Calculated properties

Q: What does RPBE//r2SCAN+rVV10 give for a neutral Al atom on Ga's site in clean GaP(110) (1.25 nm² cell) (remark: r2SCAN+rVV10 missed its lab check)?
A: The segregation energy from the sixth atomic layer to the top atomic layer (negative if favourable) is 0.26 eV, the segregation energy from the sixth atomic layer to the second atomic layer (negative if favourable) is -0.03 eV, the segregation energy from the sixth atomic layer to the third atomic layer (negative if favourable) is 0.00 eV and the segregation energy from the sixth atomic layer to the fourth atomic layer (negative if favourable) is 0.00 eV.

Q: What does BEEF-vdW on rescaled rev-vdW-DF2 geometries give for Ni substituted for one Ta atom 3.3 Å beneath the N-terminated (10$\bar{1}$1) surface of ε-TaN (remark: the same calculation in rev-vdW-DF2 missed its lab check on pure metals)?
A: The substitution energy (Ni taken from ferromagnetic solid Ni, Ta returned to solid Ta) is 3.06 eV.

Task: estimate the HSE result for vanadium (V, which isn't a vacancy) on Hf's site in monoclinic HfO2 [P21/c] (charge +2, spin 1/2, about C1 symmetry, nucleus: O with 1 V at 1.87 Å and 3 Hf at 2.29 to 2.78 Å, 2.44 Å from the atom with the most spin) (remark: a lower, rearranged state exists).
Answer: isotropic ¹⁷O hyperfine coupling a -21.1 MHz, axial ¹⁷O hyperfine coupling b (A∥ = a + 2b) -16.5 MHz, quadrupole coupling eQVzz/h of ¹⁷O 2.20 MHz, field-gradient asymmetry η 0.69, net spin on the atom (in its Voronoi cell) 0.100 electrons and net s spin on the atom (in its PAW sphere) 0.003 electrons

Q: What does r²SCAN give for a Ga atom (bonded to 4 O at 1.83 to 1.85 Å) in In-Ga-O in the amorphous phase (In:Ga at. ratio 1:1) (defect-free, quenched sample 5) (remark: such values missed their lab check; a learned potential made the glass)?
A: The quadrupole coupling C_Q of ⁷¹Ga is -7.1 MHz and the field-gradient asymmetry η is 0.70.

Q: What does HSE06-D3(BJ) on r2SCAN+rVV10 geometries give for a parallel bilayer of GaSe-type AlSe on ZrS2 in AbC CaaC stacking (sites lettered from the bottom, anions in capitals, strained to a common lattice) (remark: not checked against measurements)?
A: The electrostatic potential step (vacuum above minus below) is 84.5 mV.

Task: estimate the HSE result for Y on La's site next to a vacancy of O in hexagonal La2O3 [P-3m1] (charge -1, spin 1/2, on the O site with 6 La at a mean 2.73 Å, about C1 symmetry, nucleus: La with 7 O at 2.35 to 2.83 Å, 3.84 Å from the atom with the most spin) (remark: this charge is never the stable one; the defect's images may have set the spin's place).
Answer: net spin on the atom (in its Voronoi cell) 0.069 electrons, net p spin on the atom (in its PAW sphere) 0.002 electrons, net d spin on the atom (in its PAW sphere) 0.030 electrons and net f spin on the atom (in its PAW sphere) 0.008 electrons

Task: estimate the ωB97M-V/SMD//B3LYP-D4 with 12 explicit outer waters and a learned potential's vibrations result for the aqueous conversion of [Zr(C7H4O3)(H2O)6]²⁺ (square antiprismatic, singlet, ligand bound by 1 carboxyl O and 1 phenolic O) to [Zr(C7H5O3)(OH)(H2O)4]²⁺ (capped trigonal prismatic, singlet, ligand bound by 1 carboxyl O and 1 phenolic O, protonated at carboxyl O) (balanced by liquid water; ligand, in any protonation state: salicylate) (remark: not checked against measurements; unsure by about 10 kJ/mol).
Answer: standard Gibbs energy change at 25 °C 27.0 kJ/mol

Q: What does r²SCAN give for N$_{Se}$–Cl$_{Se}$ in cubic zinc(II) selenide (charge 0, Cs symmetry, local vibrational mode: the 3rd highest of 4, mainly a stretch of Zn-N)?
A: The harmonic wavenumber is 513 cm-1, the harmonic wavenumber (64-site cell, one k-point) is 517 cm-1 and the harmonic wavenumber (¹⁵N in place of ¹⁴N at the defect's N) is 498 cm-1.

Q: What does rev-vdW-DF2 give for the reaction Ti(Cp)* + H* → Ti* + CpH* on Si/Ti-terminated C54-TiSi2(131) (axes a < b < c) (remark: this method missed its lab check; only an estimate, as no saddle converged)?
A: The activation barrier from the separately adsorbed reactants is 2.53 eV.

Q: What does r²SCAN give for an In atom (bonded to 5 O; to 6 O without the defect; 2.30 Å from the defect) at an O vacancy (charge +2; the missing O was bonded to 3 In and 1 Ga; nearest metals In at 2.3 Å, In at 2.3 Å, Ga at 2.5 Å, In at 2.9 Å and Ga at 3.6 Å) in In-Ga-O in the amorphous phase (In:Ga at. ratio 1:2) (remark: such values missed their lab check, which had only other elements; a learned potential made the glass; includes a lasting rearrangement of the glass)?
A: The quadrupole coupling C_Q of ¹¹⁵In is 387 MHz and the field-gradient asymmetry η is 0.21.

Q: What does RPBE + defect scattering theory give for N at a vacancy of Pt near Pt on Al's site in Pt$_{2}$Al$_{3}$ [P$\bar{3}$m1] (replacing one 2d Al atom) (remark: not checked against measurements)?
A: The residual resistivity in the dilute limit (averaged over directions) is 52.0 μΩ cm per at.%.

Q: What does HSE06 on r2SCAN geometries give for an O atom (bonded to 1 In and 2 Zn; 2.88 Å from the defect) at an O vacancy with one H 3.4 Å away (charge -1; as H on metal; the missing O was bonded to 1 In, 1 Ga and 2 Zn; the metals nearest to the vacant site are In at 1.4 Å, In at 2.1 Å, In at 2.1 Å, Zn at 3.0 Å and Ga at 3.4 Å) in a-In–Ga–Zn–O with cation ratio In:Ga:Zn = 4:2:3 (remark: such values missed their lab check; a learned potential made the glass; metals trap two of the electrons, and in HSE06 such forms are almost never as stable as charge +1)?
A: The quadrupole coupling C_Q of ¹⁷O is 4.55 MHz.

Q: What does rev-vdW-DF2 give for an ordered monolayer of the alcohol C10H5F17O (R-OH → RO* + H*, R = 1H,1H,2H,2H-perfluorodecyl, H* on a surface anion) on bare m-ZrO$_{2}$($\bar{1}$11) surface (remark: not checked against measurements; a small difference, which magnifies errors; at one density or more, protons moved, so the layer isn't quite the equation's product)?
A: The reaction energy per added molecule (on going from 2.25 to 3.38 per nm², negative if favourable) is -1.5 eV.

Q: What does r²SCAN give for F$_{S}$–C$_{S}$ in 2H-molybdenum disulphide (2H polytype, at the measured lattice, charge -1, Cs symmetry, atom: the defect's C, with 3 Mo as neighbours)?
A: The single-atom (Einstein) wavenumber (stiffest axis, with all other atoms held) is 700 cm-1, the single-atom (Einstein) wavenumber (middle axis, with all other atoms held) is 628 cm-1 and the single-atom (Einstein) wavenumber (softest axis, with all other atoms held) is 587 cm-1.

Task: estimate the collision-limit rate theory on ωB97M-V//ωB97X-D3(BJ) result for the gas-phase ligand-exchange reaction TiH$_{3}$Br + AlH$_{3}$ → TiH$_{4}$ + AlH$_{2}$Br (remark: not checked against measurements; no saddle was found, and the real rate may be far lower; the pair may be trapped as a complex).
Answer: log10 of an upper bound on the reaction probability per collision (100 °C, high-pressure limit) -6.4, log10 of an upper bound on the reaction probability per collision (200 °C, high-pressure limit) -5.1, log10 of an upper bound on the reaction probability per collision (300 °C, high-pressure limit) -4.2 and log10 of an upper bound on the reaction probability per collision (400 °C, high-pressure limit) -3.6

Task: estimate the GGA-PBEsol result for oxygen diffusion along the coincidence-site-lattice interface between iridium (111) and nitrogen-terminated TiN(111) (matched at 16:13 surface cells, rotated by 13.9°, TiN strained by 0.8% and 0.8%) (remark: the same calculation in r2SCAN missed its lab check; an idealized interface).
Answer: energy of the substitutional O above the most stable state of O there 0.90 eV